Relaxed structures from a DFT study of a Ga vacancy near the interface of pseudomorphic Al0.25Ga0.75N on GaN(0001)

They can include metastable forms and reference structures, such as a clean host or a free molecule. Learned potentials proposed many of the starting structures, and made any amorphous part.

A periodic cell (Al20Ga139N160, charge +1), relaxed in r2SCAN:
319
Lattice="12.7344 0 0 0 11.0283 0 0 0 25.7721" pbc="T T T"
N 0.038 1.843 0.744
N 9.589 1.845 0.685
N 3.214 1.856 0.675
N 6.396 1.853 0.718
N 1.609 4.602 0.738
N 4.8 4.614 0.719
N 7.987 4.606 0.716
N 11.179 4.599 0.735
N 0.02 7.373 0.693
N 3.196 7.379 0.732
N 6.386 7.367 0.672
N 9.574 7.361 0.722
N 1.611 10.137 0.744
N 4.784 10.123 0.733
N 7.98 10.118 0.719
N 11.165 10.12 0.743
Ga 4.797 0.943 1.338
Ga 7.995 0.932 1.335
Ga 3.214 3.683 1.34
Ga 6.394 3.694 1.341
Ga 9.577 3.68 1.343
Ga 1.605 6.448 1.348
Ga 7.972 6.448 1.336
Ga 11.17 6.444 1.349
Ga 4.797 6.459 1.337
Ga 6.384 9.199 1.336
Ga 1.647 0.95 1.367
Ga 11.175 0.933 1.366
Ga 0.027 3.672 1.378
Ga 0.027 9.205 1.369
Ga 3.19 9.214 1.375
Ga 9.568 9.197 1.353
N 8.009 0.931 3.295
N 11.209 0.929 3.347
N 4.82 0.95 3.302
N 3.228 3.702 3.304
N 6.4 3.702 3.293
N 9.585 3.681 3.304
N 1.608 6.443 3.311
N 7.971 6.45 3.296
N 11.174 6.434 3.314
N 4.786 6.476 3.297
N 6.376 9.211 3.297
N 9.566 9.192 3.307
N 1.7 0.977 3.36
N 0.039 3.642 3.356
N 0.041 9.223 3.35
N 3.167 9.236 3.352
Ga 9.595 1.846 3.942
Ga 6.424 1.865 3.916
Ga 1.626 4.602 3.929
Ga 4.819 4.639 3.917
Ga 7.994 4.611 3.926
Ga 11.18 4.587 3.944
Ga 9.569 7.35 3.934
Ga 0.023 7.366 3.947
Ga 3.189 7.384 3.94
Ga 6.384 7.377 3.933
Ga 4.79 10.138 3.924
Ga 7.973 10.12 3.928
Ga 11.147 10.107 3.949
Ga 0.091 1.801 3.997
Ga 3.29 1.901 4.033
Ga 1.601 10.199 3.996
N 9.6 1.827 5.897
N 6.411 1.871 5.867
N 1.65 4.544 5.883
N 11.22 4.525 5.903
N 4.812 4.647 5.869
N 7.999 4.604 5.882
N 9.565 7.32 5.889
N 0.022 7.358 5.902
N 3.15 7.439 5.898
N 6.361 7.388 5.888
N 7.943 10.113 5.883
N 11.092 10.068 5.898
N 4.73 10.195 5.877
N 0.182 1.58 6.062
N 1.453 10.381 6.059
Ga 4.735 1.045 6.431
Ga 3.273 3.595 6.434
Ga 7.971 0.92 6.522
Ga 6.399 3.706 6.506
Ga 9.579 3.666 6.531
Ga 1.61 6.42 6.528
Ga 7.953 6.438 6.523
Ga 11.162 6.398 6.527
Ga 4.761 6.481 6.519
Ga 6.335 9.232 6.519
Ga 9.509 9.155 6.532
N 1.419 0.812 6.592
Ga 11.131 0.84 6.568
Ga 0.093 3.602 6.555
Ga 12.664 9.19 6.567
Ga 3.151 9.299 6.55
N 1.457 0.838 8.178
N 4.726 0.924 8.395
N 3.166 3.638 8.398
N 7.921 0.908 8.47
N 11.077 0.878 8.498
N 12.725 3.643 8.482
N 6.354 3.674 8.458
N 9.534 3.659 8.478
N 1.576 6.41 8.472
N 4.747 6.427 8.466
N 7.933 6.424 8.472
N 11.121 6.402 8.475
N 12.67 9.144 8.497
N 3.147 9.191 8.478
N 6.328 9.19 8.466
N 9.507 9.165 8.483
Ga 3.119 1.804 8.99
Ga 6.327 1.836 9.085
Ga 9.502 1.826 9.125
Ga 12.668 1.801 9.065
Ga 1.591 4.569 9.093
Ga 4.755 4.579 9.083
Ga 7.943 4.589 9.113
Ga 11.123 4.571 9.117
Ga 3.162 7.34 9.111
Ga 6.342 7.347 9.107
Ga 9.527 7.327 9.12
Ga 12.708 7.308 9.124
Ga 1.527 10.066 9.064
Ga 4.746 10.119 9.09
Ga 7.922 10.099 9.117
Ga 11.088 10.074 9.143
N 3.126 1.807 10.962
N 6.331 1.823 11.04
N 12.716 1.807 11.017
N 1.579 4.578 11.042
N 4.744 4.579 11.037
N 1.556 10.109 11.015
N 4.751 10.106 11.04
N 9.521 1.826 11.067
N 7.94 4.584 11.063
N 11.123 4.577 11.065
N 3.16 7.341 11.057
N 6.343 7.342 11.055
N 9.531 7.332 11.07
N 12.716 7.331 11.066
N 7.929 10.098 11.066
N 11.113 10.09 11.081
Ga 1.564 0.903 11.692
Ga 4.732 0.914 11.673
Ga 7.925 0.908 11.706
Ga 11.115 0.904 11.702
Ga 3.16 3.644 11.672
Ga 6.341 3.664 11.683
Ga 9.528 3.663 11.712
Ga 12.72 3.654 11.677
Ga 1.574 6.415 11.704
Ga 4.753 6.419 11.698
Ga 7.933 6.422 11.71
Ga 11.123 6.416 11.715
Ga 3.156 9.186 11.673
Ga 6.337 9.179 11.703
Ga 9.518 9.171 11.708
Ga 12.711 9.172 11.701
N 1.605 0.927 13.645
N 4.718 0.932 13.635
N 3.167 3.621 13.634
N 6.349 3.667 13.628
N 12.72 3.66 13.623
N 3.162 9.184 13.62
N 9.53 9.179 13.648
N 7.967 0.928 13.661
N 11.097 0.929 13.657
N 9.534 3.632 13.666
N 1.547 6.436 13.658
N 4.788 6.439 13.654
N 7.91 6.442 13.665
N 11.158 6.44 13.668
N 6.344 9.147 13.658
N 12.721 9.144 13.656
Al 3.165 1.828 14.263
Ga 6.344 1.83 14.276
Al 9.533 1.829 14.269
Ga 12.719 1.828 14.282
Ga 1.579 4.579 14.273
Ga 4.757 4.582 14.274
Ga 7.94 4.585 14.284
Ga 11.131 4.582 14.283
Ga 3.168 7.345 14.276
Al 6.348 7.343 14.269
Ga 9.534 7.341 14.29
Al 12.722 7.341 14.27
Ga 1.576 10.1 14.281
Ga 4.753 10.104 14.272
Ga 7.938 10.101 14.286
Ga 11.127 10.099 14.282
N 3.173 1.832 16.156
N 9.542 1.831 16.162
N 6.354 1.868 16.232
N 12.727 1.868 16.235
N 1.553 4.57 16.23
N 4.795 4.571 16.23
N 7.918 4.571 16.238
N 11.167 4.57 16.238
N 6.357 7.347 16.162
N 12.727 7.347 16.163
N 3.175 7.385 16.232
N 9.542 7.381 16.244
N 1.614 10.087 16.234
N 4.733 10.088 16.229
N 7.979 10.086 16.24
N 11.104 10.086 16.237
Ga 1.59 0.918 16.847
Ga 4.759 0.918 16.845
Ga 7.955 0.919 16.846
Ga 11.128 0.917 16.847
Ga 3.175 3.663 16.845
Al 6.357 3.671 16.84
Ga 9.543 3.663 16.846
Al 12.728 3.67 16.842
Ga 1.579 6.431 16.843
Ga 4.772 6.431 16.843
Ga 7.943 6.431 16.848
Ga 11.142 6.431 16.848
Al 3.175 9.186 16.84
Ga 6.356 9.179 16.845
Al 9.542 9.186 16.844
Ga 12.726 9.178 16.847
N 0 3.675 18.735
N 6.365 3.675 18.733
N 3.182 9.19 18.733
N 9.55 9.19 18.737
N 1.624 0.937 18.804
N 4.74 0.937 18.803
N 7.991 0.938 18.804
N 11.11 0.937 18.805
N 3.182 3.637 18.803
N 9.551 3.637 18.805
N 1.558 6.45 18.802
N 4.806 6.452 18.802
N 7.925 6.452 18.806
N 11.176 6.451 18.806
N -0.001 9.151 18.805
N 6.364 9.152 18.803
Ga 0 1.844 19.413
Al 3.184 1.838 19.411
Ga 6.367 1.844 19.41
Al 9.552 1.838 19.411
Ga 1.586 4.592 19.413
Ga 4.78 4.592 19.41
Ga 7.953 4.591 19.41
Ga 11.149 4.591 19.413
Al 0.001 7.352 19.412
Ga 3.182 7.359 19.411
Al 6.366 7.352 19.409
Ga 9.552 7.358 19.412
Ga 1.597 10.106 19.413
Ga 4.768 10.106 19.411
Ga 7.964 10.106 19.411
Ga 11.137 10.106 19.413
N 3.191 1.843 21.303
N 9.561 1.841 21.303
N 0.008 7.357 21.306
N 6.373 7.357 21.301
N 0.008 1.88 21.374
N 6.375 1.88 21.372
N 1.566 4.581 21.375
N 4.815 4.581 21.371
N 7.935 4.579 21.372
N 11.185 4.579 21.375
N 3.188 7.396 21.374
N 9.56 7.394 21.374
N 1.631 10.095 21.374
N 4.748 10.094 21.372
N 8 10.094 21.373
N 11.119 10.094 21.375
Ga 1.606 0.927 21.978
Ga 4.777 0.927 21.975
Ga 7.976 0.927 21.975
Ga 11.147 0.926 21.98
Al 0.009 3.679 21.981
Ga 3.191 3.674 21.976
Al 6.376 3.681 21.974
Ga 9.561 3.672 21.977
Ga 1.592 6.441 21.981
Ga 4.788 6.443 21.975
Ga 7.96 6.441 21.973
Ga 11.158 6.44 21.979
Ga 0.008 9.188 21.982
Al 3.189 9.196 21.98
Ga 6.373 9.188 21.975
Al 9.56 9.195 21.979
N 1.644 0.948 23.941
N 4.757 0.947 23.937
N 8.014 0.949 23.938
N 11.13 0.945 23.945
N 3.198 3.647 23.939
N 9.571 3.643 23.94
N 0.017 3.68 23.881
N 6.382 3.686 23.871
N 1.57 6.461 23.947
N 4.821 6.466 23.937
N 7.939 6.462 23.934
N 11.195 6.46 23.943
N 0.016 9.16 23.947
N 3.193 9.202 23.879
N 6.378 9.161 23.937
N 9.569 9.199 23.878
Ga 0.021 1.848 24.548
Al 3.202 1.849 24.543
Ga 6.386 1.851 24.532
Ga 1.603 4.6 24.545
Ga 4.795 4.605 24.532
Ga 7.974 4.602 24.531
Ga 11.167 4.599 24.544
Ga 3.196 7.37 24.542
Al 6.382 7.363 24.541
Ga 9.567 7.363 24.536
Ga 1.609 10.121 24.548
Ga 4.783 10.117 24.54
Ga 7.978 10.115 24.533
Ga 11.156 10.116 24.549
Al 9.574 1.845 24.55
Al 0.015 7.364 24.557

A periodic cell (Al20Ga139N160, charge +1, net moment 2 μB), relaxed in r2SCAN:
319
Lattice="12.7344 0 0 0 11.0283 0 0 0 25.7721" pbc="T T T"
N 3.183 1.84 0.666
N 6.368 1.842 0.709
N 9.548 1.84 0.664
N 12.733 1.841 0.713
N 1.589 4.598 0.706
N 4.778 4.596 0.709
N 7.956 4.594 0.712
N 11.141 4.595 0.709
N 3.183 7.353 0.708
N 6.367 7.353 0.665
N 9.549 7.354 0.711
N 12.732 7.351 0.663
N 1.592 10.108 0.712
N 4.776 10.107 0.705
N 7.959 10.109 0.711
N 11.136 10.108 0.706
Ga 1.596 0.923 1.312
Ga 4.775 0.92 1.319
Ga 7.963 0.922 1.329
Ga 11.131 0.92 1.32
Ga 3.183 3.678 1.319
Ga 6.367 3.677 1.341
Ga 9.549 3.671 1.33
Ga 12.733 3.683 1.332
Ga 1.585 6.439 1.328
Ga 4.781 6.437 1.329
Ga 7.953 6.436 1.33
Ga 11.145 6.437 1.329
Ga 3.188 9.188 1.33
Ga 6.368 9.184 1.329
Ga 9.547 9.189 1.341
Ga 12.727 9.182 1.319
N 1.593 0.921 3.297
N 4.776 0.916 3.279
N 7.96 0.919 3.291
N 11.136 0.916 3.281
N 0.001 3.683 3.289
N 3.18 3.683 3.279
N 6.364 3.676 3.299
N 9.551 3.673 3.292
N 1.588 6.439 3.292
N 4.776 6.436 3.29
N 7.955 6.433 3.291
N 11.142 6.434 3.291
N 3.188 9.191 3.287
N 6.366 9.188 3.29
N 9.548 9.189 3.298
N 12.726 9.188 3.279
Ga 3.185 1.842 3.884
Ga 6.367 1.837 3.92
Ga 9.549 1.838 3.924
Ga 12.732 1.838 3.883
Ga 1.592 4.601 3.918
Ga 4.774 4.598 3.919
Ga 7.959 4.595 3.924
Ga 11.14 4.596 3.92
Ga 9.547 7.35 3.923
Ga 3.185 7.354 3.92
Ga 6.368 7.352 3.926
Ga 12.73 7.354 3.923
Ga 1.589 10.107 3.88
Ga 4.778 10.109 3.918
Ga 7.957 10.109 3.923
Ga 11.139 10.108 3.918
N 12.543 1.949 5.813
N 3.385 1.958 5.809
N 1.588 9.88 5.807
N 6.373 1.839 5.882
N 9.544 1.838 5.884
N 1.592 4.609 5.883
N 4.78 4.605 5.882
N 7.959 4.593 5.884
N 11.137 4.598 5.883
N 9.546 7.349 5.883
N 12.726 7.346 5.885
N 3.187 7.351 5.883
N 6.37 7.352 5.884
N 4.785 10.106 5.883
N 7.958 10.109 5.883
N 11.132 10.104 5.883
Ga 4.809 0.888 6.546
Ga 7.958 0.911 6.527
Ga 11.109 0.888 6.547
Ga 0.01 3.723 6.547
Ga 3.176 3.727 6.544
Ga 6.369 3.677 6.523
Ga 9.547 3.676 6.524
Ga 1.591 6.448 6.526
Ga 4.785 6.439 6.526
Ga 7.958 6.429 6.523
Ga 11.13 6.435 6.526
Ga 3.227 9.182 6.547
Ga 6.377 9.184 6.525
Ga 9.538 9.182 6.525
Ga 12.688 9.177 6.544
N 4.782 0.915 8.483
N 7.957 0.917 8.477
N 11.133 0.915 8.484
N 3.183 3.689 8.483
N 6.366 3.676 8.479
N 9.549 3.676 8.477
N 12.732 3.688 8.487
N 1.59 6.436 8.479
N 4.777 6.436 8.478
N 7.957 6.433 8.477
N 11.137 6.435 8.477
N 3.19 9.187 8.486
N 6.366 9.192 8.478
N 9.549 9.191 8.48
N 12.723 9.186 8.483
N 1.588 0.922 8.725
Ga 6.376 1.841 9.126
Ga 9.539 1.842 9.124
Ga 3.225 1.866 9.123
Ga 12.687 1.864 9.131
Ga 1.591 4.603 9.135
Ga 4.784 4.604 9.125
Ga 7.959 4.598 9.121
Ga 11.129 4.604 9.126
Ga 3.187 7.343 9.127
Ga 12.728 7.343 9.124
Ga 6.37 7.354 9.121
Ga 9.545 7.352 9.123
Ga 1.588 10.061 9.127
Ga 4.782 10.107 9.136
Ga 7.956 10.109 9.124
Ga 11.135 10.107 9.135
N 3.188 1.843 11.074
N 6.367 1.837 11.074
N 9.547 1.839 11.069
N 12.724 1.842 11.083
N 1.592 4.599 11.079
N 4.773 4.599 11.074
N 7.96 4.597 11.072
N 11.137 4.599 11.075
N 3.183 7.349 11.075
N 6.366 7.353 11.069
N 9.548 7.351 11.074
N 12.732 7.352 11.07
N 1.587 10.104 11.08
N 4.777 10.111 11.08
N 7.955 10.112 11.075
N 11.142 10.111 11.08
Ga 1.591 0.922 11.715
Ga 4.778 0.919 11.724
Ga 7.958 0.92 11.721
Ga 11.132 0.919 11.726
Ga 3.184 3.683 11.724
Ga 6.367 3.678 11.709
Ga 9.547 3.676 11.72
Ga 12.73 3.685 11.715
Ga 1.588 6.438 11.723
Ga 4.778 6.436 11.721
Ga 7.955 6.434 11.719
Ga 11.139 6.436 11.721
Ga 3.187 9.187 11.714
Ga 6.368 9.187 11.722
Ga 9.546 9.189 11.711
Ga 12.727 9.185 11.725
N 1.621 0.938 13.669
N 4.743 0.938 13.675
N 7.988 0.938 13.674
N 11.109 0.938 13.676
N 3.182 3.642 13.675
N 9.549 3.641 13.674
N 6.365 3.677 13.65
N 12.732 3.678 13.653
N 1.559 6.453 13.675
N 4.805 6.452 13.674
N 7.926 6.452 13.673
N 11.171 6.452 13.674
N 3.182 9.191 13.652
N 6.365 9.155 13.675
N 9.548 9.191 13.652
N 12.732 9.155 13.676
Al 3.182 1.839 14.282
Ga 6.366 1.84 14.296
Al 9.548 1.84 14.284
Ga 12.733 1.839 14.296
Ga 1.59 4.597 14.297
Ga 4.775 4.596 14.296
Ga 7.957 4.596 14.295
Ga 11.139 4.597 14.297
Ga 3.182 7.353 14.297
Al 6.366 7.353 14.283
Ga 9.548 7.353 14.296
Al 12.732 7.352 14.284
Ga 1.59 10.111 14.296
Ga 4.774 10.11 14.297
Ga 7.957 10.11 14.297
Ga 11.139 10.109 14.297
N 3.181 1.839 16.171
N 9.549 1.839 16.173
N 6.365 1.875 16.247
N 12.733 1.875 16.247
N 1.559 4.578 16.248
N 4.804 4.578 16.247
N 7.926 4.578 16.247
N 11.171 4.578 16.248
N 3.182 7.389 16.248
N 6.365 7.353 16.172
N 9.549 7.389 16.247
N 12.733 7.353 16.173
N 1.621 10.093 16.247
N 4.742 10.092 16.247
N 7.988 10.092 16.248
N 11.11 10.092 16.248
Al 6.365 3.677 16.85
Al 12.732 3.677 16.85
Al 3.182 9.191 16.85
Al 9.549 9.191 16.85
Ga 1.596 0.924 16.855
Ga 4.767 0.924 16.854
Ga 7.963 0.924 16.854
Ga 11.134 0.924 16.854
Ga 3.182 3.67 16.854
Ga 9.549 3.67 16.854
Ga 1.584 6.438 16.855
Ga 4.78 6.438 16.854
Ga 7.951 6.437 16.854
Ga 11.147 6.438 16.855
Ga 6.365 9.184 16.854
Ga 12.732 9.184 16.854
N 6.365 3.677 18.739
N 12.732 3.677 18.739
N 3.182 9.191 18.739
N 9.549 9.191 18.739
N 1.623 0.939 18.808
N 4.74 0.939 18.808
N 7.99 0.939 18.808
N 11.108 0.939 18.808
N 3.182 3.639 18.808
N 9.549 3.639 18.808
N 1.557 6.453 18.808
N 4.807 6.453 18.808
N 7.924 6.453 18.808
N 11.174 6.453 18.808
N 6.365 9.153 18.808
N 12.733 9.153 18.808
Al 3.182 1.839 19.411
Ga 6.366 1.846 19.412
Al 9.549 1.839 19.411
Ga 12.733 1.846 19.413
Ga 1.584 4.592 19.412
Ga 4.779 4.593 19.412
Ga 7.952 4.593 19.412
Ga 11.146 4.593 19.412
Ga 3.182 7.36 19.412
Al 6.366 7.353 19.411
Ga 9.549 7.36 19.412
Al 12.732 7.353 19.411
Ga 1.596 10.107 19.413
Ga 4.768 10.107 19.412
Ga 7.963 10.107 19.412
Ga 11.135 10.107 19.413
N 3.182 1.839 21.3
N 9.549 1.839 21.3
N 6.366 7.353 21.299
N 12.733 7.353 21.299
N 6.366 1.877 21.369
N 12.733 1.877 21.37
N 1.557 4.577 21.37
N 4.807 4.577 21.369
N 7.925 4.577 21.369
N 11.174 4.577 21.37
N 3.182 7.391 21.369
N 9.549 7.391 21.369
N 1.623 10.091 21.37
N 4.741 10.091 21.37
N 7.99 10.091 21.369
N 11.108 10.091 21.37
Ga 1.597 0.924 21.97
Ga 4.768 0.924 21.97
Ga 7.964 0.923 21.97
Ga 11.134 0.924 21.97
Ga 3.182 3.67 21.97
Al 6.366 3.677 21.971
Ga 9.549 3.67 21.97
Al 12.732 3.677 21.971
Ga 1.584 6.438 21.969
Ga 4.781 6.438 21.97
Ga 7.951 6.437 21.971
Ga 11.147 6.438 21.97
Al 3.182 9.191 21.971
Ga 6.366 9.183 21.97
Al 9.549 9.191 21.971
Ga 12.732 9.183 21.97
N 1.625 0.94 23.931
N 4.74 0.94 23.929
N 7.993 0.939 23.928
N 11.106 0.94 23.929
N 3.183 3.637 23.929
N 9.549 3.637 23.928
N 6.366 3.677 23.865
N 12.732 3.677 23.866
N 1.556 6.455 23.927
N 4.809 6.454 23.928
N 7.923 6.453 23.929
N 11.175 6.454 23.928
N 3.182 9.191 23.866
N 6.367 9.15 23.928
N 9.548 9.19 23.865
N 12.733 9.15 23.929
Al 3.184 1.839 24.533
Ga 6.368 1.844 24.524
Al 9.548 1.839 24.534
Ga 12.732 1.843 24.523
Ga 1.587 4.595 24.522
Ga 4.78 4.595 24.524
Ga 7.954 4.594 24.527
Ga 11.143 4.594 24.524
Ga 3.183 7.356 24.523
Al 6.367 7.353 24.535
Ga 9.549 7.357 24.526
Al 12.732 7.352 24.533
Ga 1.594 10.107 24.523
Ga 4.772 10.107 24.521
Ga 7.961 10.108 24.526
Ga 11.136 10.107 24.522

A periodic cell (Al20Ga139N160, charge -1, net moment 2 μB), relaxed in r2SCAN:
319
Lattice="12.7344 0 0 0 11.0283 0 0 0 25.7721" pbc="T T T"
N 0.001 1.843 0.706
N 3.187 1.842 0.657
N 6.37 1.843 0.707
N 9.551 1.841 0.665
N 1.591 4.6 0.703
N 4.78 4.597 0.707
N 7.958 4.595 0.714
N 11.143 4.597 0.71
N 0.001 7.354 0.664
N 3.185 7.355 0.708
N 6.369 7.354 0.667
N 9.552 7.356 0.714
N 1.595 10.11 0.706
N 4.777 10.109 0.702
N 7.962 10.111 0.712
N 11.14 10.109 0.706
Ga 1.602 0.927 1.332
Ga 4.772 0.923 1.338
Ga 7.964 0.925 1.345
Ga 11.138 0.923 1.336
Ga 0.003 3.682 1.347
Ga 3.184 3.674 1.338
Ga 9.552 3.671 1.345
Ga 1.588 6.439 1.344
Ga 4.781 6.437 1.345
Ga 7.954 6.437 1.345
Ga 11.15 6.438 1.344
Ga 0 9.187 1.336
Ga 3.188 9.192 1.346
Ga 6.367 9.187 1.343
Ga 6.366 3.677 1.358
Ga 9.552 9.193 1.355
N 1.601 0.928 3.281
N 4.78 0.916 3.275
N 7.964 0.923 3.295
N 11.143 0.919 3.284
N 0.005 3.684 3.289
N 3.18 3.687 3.275
N 6.365 3.676 3.304
N 9.555 3.674 3.298
N 1.591 6.444 3.296
N 4.778 6.438 3.295
N 7.958 6.434 3.297
N 11.148 6.437 3.297
N 3.19 9.196 3.289
N 6.37 9.189 3.294
N 9.553 9.191 3.303
N 12.733 9.193 3.284
Ga 0.019 1.835 3.916
Ga 6.359 1.834 3.945
Ga 9.558 1.836 3.944
Ga 1.599 4.599 3.936
Ga 4.766 4.594 3.946
Ga 7.959 4.592 3.94
Ga 11.15 4.594 3.941
Ga 0.003 7.362 3.944
Ga 3.186 7.362 3.94
Ga 6.367 7.354 3.943
Ga 9.552 7.351 3.938
Ga 1.597 10.132 3.912
Ga 4.777 10.118 3.936
Ga 7.959 10.113 3.937
Ga 11.147 10.114 3.935
Ga 3.192 1.846 3.97
N 3.297 1.908 5.83
N 12.555 1.942 5.817
N 1.59 9.899 5.816
N 6.386 1.832 5.893
N 9.552 1.834 5.895
N 1.597 4.611 5.888
N 4.781 4.618 5.894
N 7.962 4.594 5.893
N 11.143 4.601 5.894
N 3.192 7.359 5.893
N 6.374 7.36 5.894
N 9.549 7.351 5.892
N 12.729 7.351 5.896
N 4.788 10.112 5.887
N 7.963 10.11 5.891
N 11.136 10.105 5.891
Ga 4.734 0.933 6.522
Ga 7.957 0.919 6.534
Ga 3.175 3.641 6.521
Ga 0.027 3.694 6.55
Ga 6.357 3.67 6.521
Ga 9.555 3.673 6.529
Ga 1.599 6.441 6.53
Ga 4.781 6.436 6.533
Ga 7.957 6.43 6.529
Ga 11.14 6.433 6.534
Ga 6.369 9.198 6.531
Ga 9.546 9.188 6.533
Ga 11.14 0.897 6.556
Ga 3.214 9.207 6.553
Ga 12.709 9.194 6.558
N 4.775 0.917 8.482
N 7.956 0.918 8.489
N 11.13 0.914 8.495
N 3.181 3.68 8.482
N 6.365 3.675 8.483
N 9.548 3.675 8.485
N 12.731 3.681 8.494
N 1.59 6.433 8.486
N 4.775 6.434 8.488
N 7.957 6.432 8.485
N 11.137 6.431 8.488
N 3.185 9.187 8.495
N 6.366 9.191 8.487
N 9.547 9.189 8.49
N 12.723 9.181 8.496
N 1.57 0.906 8.61
Ga 0.023 1.817 9.101
Ga 3.14 1.815 9.068
Ga 6.354 1.834 9.113
Ga 9.547 1.837 9.122
Ga 1.597 4.589 9.119
Ga 4.765 4.589 9.113
Ga 7.955 4.592 9.116
Ga 11.141 4.591 9.122
Ga 0 7.349 9.122
Ga 9.548 7.35 9.122
Ga 3.182 7.353 9.122
Ga 6.364 7.354 9.118
Ga 1.585 10.14 9.103
Ga 4.77 10.119 9.121
Ga 7.954 10.111 9.122
Ga 11.144 10.11 9.131
N 3.192 1.844 11.073
N 6.366 1.834 11.076
N 9.543 1.837 11.077
N 12.711 1.845 11.094
N 1.591 4.596 11.081
N 4.773 4.597 11.076
N 7.958 4.596 11.077
N 11.133 4.598 11.081
N 3.183 7.345 11.081
N 9.547 7.35 11.08
N 12.729 7.346 11.077
N 6.366 7.352 11.074
N 1.585 10.086 11.095
N 4.776 10.109 11.082
N 7.954 10.109 11.081
N 11.14 10.108 11.087
Ga 1.589 0.918 11.668
Ga 4.764 0.924 11.706
Ga 7.954 0.92 11.712
Ga 11.138 0.923 11.716
Ga 3.182 3.667 11.705
Ga 6.362 3.674 11.697
Ga 9.547 3.673 11.712
Ga 12.729 3.673 11.702
Ga 1.588 6.431 11.712
Ga 4.775 6.431 11.71
Ga 7.954 6.433 11.712
Ga 11.14 6.432 11.714
Ga 0 9.185 11.716
Ga 3.178 9.188 11.702
Ga 6.362 9.189 11.713
Ga 9.547 9.19 11.704
N 6.365 3.675 13.65
N 1.619 0.936 13.662
N 4.744 0.935 13.676
N 7.986 0.936 13.677
N 11.104 0.934 13.682
N 3.181 3.643 13.676
N 9.547 3.639 13.677
N 12.731 3.68 13.656
N 7.925 6.45 13.676
N 1.558 6.452 13.678
N 4.805 6.45 13.676
N 11.169 6.45 13.678
N 3.184 9.187 13.657
N 6.366 9.153 13.677
N 9.546 9.188 13.655
N 12.728 9.151 13.682
Ga 0.002 1.835 14.276
Al 3.177 1.836 14.263
Ga 6.363 1.837 14.285
Al 9.547 1.837 14.276
Ga 1.59 4.595 14.285
Ga 4.772 4.593 14.284
Ga 7.955 4.593 14.286
Ga 11.14 4.594 14.288
Ga 3.182 7.352 14.287
Al 6.364 7.351 14.274
Ga 9.548 7.351 14.288
Al 12.732 7.351 14.277
Ga 1.589 10.113 14.276
Ga 4.773 10.109 14.286
Ga 7.956 10.109 14.287
Ga 11.139 10.108 14.289
N 3.181 1.838 16.165
N 9.547 1.839 16.173
N 6.365 1.874 16.246
N 12.732 1.873 16.242
N 1.559 4.577 16.247
N 4.805 4.577 16.246
N 7.926 4.577 16.246
N 11.17 4.577 16.248
N 3.182 7.387 16.247
N 6.366 7.352 16.171
N 9.548 7.388 16.248
N 12.732 7.351 16.173
N 1.621 10.091 16.242
N 4.743 10.091 16.247
N 7.988 10.091 16.247
N 11.108 10.091 16.249
Ga 1.596 0.922 16.841
Ga 4.766 0.923 16.843
Ga 7.962 0.923 16.847
Ga 11.136 0.923 16.844
Ga 3.182 3.667 16.843
Al 6.365 3.676 16.842
Ga 9.548 3.669 16.847
Al 12.732 3.675 16.84
Ga 1.584 6.436 16.846
Ga 4.779 6.436 16.846
Ga 7.951 6.436 16.847
Ga 11.146 6.436 16.848
Ga -0.001 9.184 16.844
Al 3.181 9.191 16.84
Ga 6.365 9.183 16.847
Al 9.548 9.19 16.844
N 6.366 3.677 18.735
N 12.732 3.676 18.734
N 3.182 9.191 18.734
N 9.549 9.19 18.737
N 1.624 0.939 18.802
N 4.741 0.939 18.803
N 7.991 0.939 18.805
N 11.108 0.939 18.804
N 3.182 3.638 18.803
N 9.549 3.638 18.806
N 1.557 6.453 18.805
N 4.808 6.453 18.805
N 7.924 6.452 18.805
N 11.174 6.453 18.806
N 6.366 9.152 18.805
N 12.733 9.152 18.804
Ga -0.001 1.845 19.406
Al 3.182 1.838 19.405
Ga 6.366 1.845 19.407
Al 9.55 1.838 19.407
Ga 1.585 4.592 19.406
Ga 4.779 4.592 19.407
Ga 7.952 4.592 19.409
Ga 11.147 4.592 19.408
Al -0.001 7.353 19.407
Ga 3.183 7.359 19.407
Al 6.366 7.352 19.408
Ga 9.549 7.359 19.41
Ga 1.596 10.107 19.406
Ga 4.768 10.107 19.407
Ga 7.963 10.107 19.409
Ga 11.136 10.107 19.407
N 3.183 1.839 21.294
N 9.55 1.839 21.296
N -0.001 7.353 21.295
N 6.367 7.353 21.296
N -0.001 1.877 21.364
N 6.367 1.878 21.365
N 1.558 4.577 21.364
N 4.808 4.577 21.365
N 7.926 4.577 21.366
N 11.175 4.577 21.366
N 3.184 7.391 21.364
N 9.55 7.391 21.367
N 1.624 10.091 21.364
N 4.742 10.091 21.364
N 7.992 10.091 21.366
N 11.109 10.091 21.366
Ga 1.598 0.924 21.969
Ga 4.769 0.924 21.97
Ga 7.965 0.924 21.972
Ga 11.135 0.924 21.971
Al -0.001 3.677 21.971
Ga 3.183 3.67 21.97
Al 6.367 3.677 21.972
Ga 9.55 3.67 21.972
Ga 1.585 6.438 21.97
Ga 4.782 6.438 21.971
Ga 7.952 6.438 21.974
Ga 11.149 6.438 21.972
Ga 0 9.184 21.97
Al 3.183 9.191 21.97
Ga 6.367 9.183 21.971
Al 9.55 9.191 21.973
N 1.627 0.941 23.923
N 4.742 0.941 23.923
N 7.995 0.94 23.926
N 11.107 0.941 23.925
N 3.184 3.639 23.923
N 9.55 3.637 23.927
N -0.001 3.679 23.861
N 6.368 3.678 23.862
N 1.557 6.456 23.923
N 4.811 6.456 23.925
N 7.924 6.454 23.928
N 11.177 6.455 23.927
N 0 9.151 23.925
N 3.184 9.191 23.86
N 6.369 9.15 23.925
N 9.55 9.191 23.863
Ga 0.001 1.845 24.53
Al 3.185 1.841 24.537
Ga 6.368 1.845 24.533
Al 9.551 1.84 24.542
Ga 1.589 4.596 24.53
Ga 4.781 4.595 24.533
Ga 7.955 4.594 24.537
Ga 11.146 4.595 24.534
Al 0.001 7.353 24.541
Ga 3.184 7.358 24.532
Al 6.368 7.354 24.543
Ga 9.551 7.358 24.536
Ga 1.597 10.109 24.53
Ga 4.773 10.108 24.529
Ga 7.963 10.109 24.535
Ga 11.138 10.108 24.531
